{"formula": "AlN", "case": "point defect Pd_Al, charge -2, spin 1/2, about Cs symmetry, nucleus: Al with 4 N at 1.89 Å, 5.04 Å from the atom with the most spin", "xc": "DD-PBE0 on HSE06 geometries", "remark": "the isotropic part lacks core polarization", "²⁷Al isotropic hyperfine coupling constant [MHz]": 10.4, "²⁷Al anisotropic hyperfine constant b (A∥ = a + 2b) [MHz]": 1.00}